Calculated properties

DFT (r2SCAN) gives Zn3AgLa4 in No. 123 a n(La 5d) per atom summed over filled states of 2.6, a mean energy of the filled lanthanum 5d states measured from the Fermi level of -1.56 eV, a n(La 4f) per atom summed over filled states of 0.2, a mean energy of the filled lanthanum 4f states measured from the Fermi level of -1.05 eV, a n(Ag 4d) per atom summed over filled states of 9.7 and a mean energy of the filled silver 4d states measured from the Fermi level of -5.04 eV.